With r²SCAN+rVV10 with independent particles and G0W0's gap, at long wavelengths, we obtain for K2ZnTe2 (Ibam, No. 72) (gap: G0W0, wavelength: 589, thickness: 500) a static refractive index in the independent-particle approximation of 2.11 and an IPA birefringence Δn(0) in the static limit of 0.101.
Calculations on perovskite ScVO3 (gap: own, wavelength: 589, thickness: 500) with r²SCAN+U+rVV10 with independent particles and r²SCAN+U+rVV10's gap, at long wavelengths yield a static refractive index in the independent-particle approximation of 2.52 and an IPA birefringence Δn(0) in the static limit of 0.474.
With r²SCAN+U with independent particles and HSE06's gap, at long wavelengths, we obtain for Mg3FeO4 (C2/m) (gap: HSE06, wavelength: 589, thickness: 500) a static refractive index in the independent-particle approximation of 1.82 and an IPA birefringence Δn(0) in the static limit of 0.015.